First-principles data

The (111) face of AuSn2 (space group Fm-3m) (7.7 Å slab) was studied in DFT-LDA, where its surface formation energy equals 0.51 J/m^2.
Within GGA-PBE, Zn2SSe (space group R3m) is found to have a calculated band gap of 1.44 eV.
PdZnAl4 (space group R-3m) was studied in DFT-LDA, where its average DOS within approximately ±0.4 eV of the Fermi level equals 0.305 states/eV per atom.
TaNbCl8 (space group C2) was studied in DFT-LDA (remark: doubtful: it includes the strain energy of another functional's geometry), where its E_mix (ref. NbCl4 and TaCl4, both C2/m) equals -2.305 meV per atom.
Al5NbC6 (space group C2/m) was studied in MACE-MPA-0 (machine-learned potential), where its Hill shear modulus equals 61.65 GPa, its isotropic Young's modulus in the Voigt–Reuss–Hill (VRH) scheme equals 165.3 GPa, its highest zone-center phonon frequency of the computed cell equals 602.1 cm^-1, its νH equals 0.341, its longitudinal wave velocity of the polycrystalline aggregate equals 7.952 km/s and its polycrystalline transverse sound velocity equals 3.910 km/s.
Within GGA-PBEsol, a neutral Zn_Mg center in MgZnO2 (space group R-3m) (28 atoms/cell) is found to have a mean outward relaxation of the nearest neighbours around the defect of 0.025 angstrom and a displacement d_max of the most displaced host atom of 0.025 angstrom.
Within BLYP, the (11-20) face of ScAlN2 (space group R-3m) (7.6 Å slab) (remark: doubtful: it includes the strain energy of another functional's geometry) is found to have a surface formation energy of 2.45 J/m^2.
MgTiO3 (space group C2/m) was studied in PBE+U, where its calculated band gap equals 3.78 eV. Experimentally, MgTiO3 (geikielite, R-3) has a band gap of 3.7 eV.
A neutral V_Ni center in CoNi2Si6 (space group P-3m1) (36 atoms/cell) was studied in DFT-LDA, where its average DOS within approximately ±0.4 eV of the Fermi level equals 0.257 states/eV per atom.
Sb substituting for Se (site 3 of 3) in a sheet of As2Se3 (1 in 18) was studied in GGA-PBE (remark: doubtful), where its substitution energy E_sub equals 1.12 eV.
Within PET-OMat-S (machine-learned potential), an In_Si center in fluorite-type CoSi2 (space group Fm-3m) (substituted fraction x = 1/16) is found to have a substitution energy E_sub of 1.88 eV.
Within GGA-PBE, HfSnGe2O8 (space group Cm) is found to have a Hill shear modulus of 60.58 GPa, an isotropic Young's modulus in the Voigt–Reuss–Hill (VRH) scheme of 161.6 GPa, a νH of 0.334, a longitudinal wave velocity of the polycrystalline aggregate of 6.211 km/s, a polycrystalline transverse sound velocity of 3.102 km/s and a Debye temperature from elastic constants of 446.0 K.
Within GGA-PBE, NaYBi (space group I4/mmm) is found to have a bulk modulus B of 36 GPa.
Within PBE+D3, the (11-20) face of Cd5SSe2Te2 (space group R3m) (6.7 Å slab) is found to have an EA of 3.87 eV.
Al2SbAs (space group P-4m2) was studied in r²SCAN, where its Hill shear modulus equals 37.82 GPa, its isotropic Young's modulus in the Voigt–Reuss–Hill (VRH) scheme equals 94.91 GPa, its E_mix (ref. AlAs and AlSb, both F-43m) equals 39.81 meV per atom, its νH equals 0.255, its longitudinal wave velocity of the polycrystalline aggregate equals 5.367 km/s and its polycrystalline transverse sound velocity equals 3.079 km/s.
The (010) face of RhSi (space group P21/c) (4.6 Å slab) was studied in GGA-PBE, where its average nearest-neighbor distance ⟨dNN⟩ equals 2.377 angstrom, its slab thickness d between the centres of the outermost atoms equals 2.820 angstrom and its shortest interatomic distance equals 2.363 angstrom.